At the RPBE level, an ordered alloy with Sn on 1 of 16 Mo sites in Mo (Im-3m) (neutral Mo15Sn cell of symmetry Pm-3m, in tension along [100], other stresses relaxed) shows a true stress at 1% tensile strain of 2.85 GPa, a true stress at 2.5% tensile strain of 6.82 GPa, a true stress at 5% tensile strain of 12.5 GPa, a true stress at 7.5% tensile strain of 17.0 GPa, a true stress at 10% tensile strain of 19.7 GPa and a true stress at 12.5% tensile strain of 20.6 GPa.

At the r²SCAN level, gallium nitride (F-43m) (under uniaxial tension along [100], all other stress components relaxed) shows a true stress at 15% tensile strain of 34.5 GPa, a true stress at 17.5% tensile strain of 40.8 GPa, a true stress at 20% tensile strain of 47.0 GPa, a true stress at 22.5% tensile strain of 52.7 GPa, a true stress at 25% tensile strain of 58.1 GPa and a true stress at 27.5% tensile strain of 62.7 GPa.